Calculations on a Ti5Au2Al(100) slab (I4/mmm, no. 139) (4.0 Å film) with r2SCAN yield a surface energy σ of 1.80 J m⁻².
With PBEsol, we obtain for a Pd2Bi(110) slab (Cmc2_1, no. 36) (10.1 Å film) a surface energy σ of 0.63 J m⁻².
Calculations on the (010) surface of BaPt2AsSb (P21/m) (4.6 Å film) with r2SCAN yield a surface energy σ of 0.60 J m⁻².
Calculations on an AuSnSb2(100) slab (Cmmm, no. 65) (8.8 Å film) with PBEsol yield a surface energy σ of 0.52 J m⁻².
With LDA, we obtain for a CoGa2Al6(001) slab (Immm, no. 71) (12.5 Å film) (remark: doubtful: it includes the strain energy of another functional's geometry) a surface energy σ of 1.07 J m⁻².
Calculations on the (0001) surface of La3Co3Bi (P63/m) (6.3 Å film) with SevenNet-l3i5 (machine-learned potential) yield a surface energy σ of 0.67 J m⁻².
With r2SCAN, we obtain for the (001) surface of NiBi2O6 (P42/mnm) (19.5 Å film) (remark: doubtful) a surface energy σ of 1.42 J m⁻².
Calculations on the (010) surface of Ag4SiSe4 (Cm) (8.8 Å film) with HSE06 (remark: doubtful: it includes the strain energy of another functional's geometry) yield a surface energy σ of 0.17 J m⁻².
With HSE06, we obtain for an Y4AgZn(101) slab (P4/mmm, no. 123) (10.2 Å film) (remark: doubtful: it includes the strain energy of another functional's geometry) a surface energy σ of 1.31 J m⁻².
With r2SCAN, we obtain for a β-LiAlH4(001) slab (7.8 Å film) a surface energy σ of 0.16 J m⁻².
With PBEsol, we obtain for a SrInP(100) slab (P4/nmm, no. 129) (6.4 Å film) a surface energy σ of 0.82 J m⁻².
Calculations on the (110) surface of RuO2 (P42/mnm) (12.6 Å film) with PBEsol yield a surface energy σ of 1.32 J m⁻².
With GAM, we obtain for a Ta2Se3(110) slab (P2_1/m, no. 11) (8.9 Å film) (remark: doubtful: it includes the strain energy of another functional's geometry) a surface energy σ of 0.83 J m⁻².
With r2SCAN, we obtain for a La2GaAl5(010) slab (Amm2, no. 38) (13.2 Å film) a surface energy σ of 1.19 J m⁻².
Calculations on the (010) surface of CdZn4Se4Te (Imm2) (4.1 Å film) with r2SCAN yield a surface energy σ of 0.31 J m⁻².
With PBEsol, we obtain for a BaCaO2(010) slab (Pnma, no. 62) (9.2 Å film) a surface energy σ of 0.95 J m⁻².
Calculations on an In5N2PAs2(11-20) slab (R3m, no. 160) (5.9 Å film) with HSE06 (remark: doubtful: it includes the strain energy of another functional's geometry) yield a surface energy σ of 0.51 J m⁻².
With HISS, we obtain for a GeO2(001) slab (C2/m, no. 12) (10.6 Å film) (remark: doubtful: it includes the strain energy of another functional's geometry) a surface energy σ of 0.68 J m⁻².
With r2SCAN, we obtain for a CaNbBi2O8(010) slab (Cmmm, no. 65) (7.1 Å film) a surface energy σ of 0.54 J m⁻².
Calculations on the (11-20) surface of CoPt3Ni3 (R3m) (6.6 Å film) with PET-OMat-S (machine-learned potential) yield a surface energy σ of 2.30 J m⁻².
Calculations on a La2Ni2Sn(100) slab (P4/mbm, no. 127) (11.2 Å film) with HSE12 (remark: doubtful: it includes the strain energy of another functional's geometry) yield a surface energy σ of 1.08 J m⁻².
With HSE06, we obtain for the (100) surface of Cs2MgBr4 (I4/mmm) (8.0 Å film) a surface energy σ of 0.15 J m⁻².
With SevenNet-0 (machine-learned potential), we obtain for the (100) surface of Ba2YO3F (P4/nmm) (10.8 Å film) a surface energy σ of 0.58 J m⁻².
With PBEsol, we obtain for the (11-20) surface of Ti4AlSiC2 (P-6m2) (6.1 Å film) a surface energy σ of 2.66 J m⁻².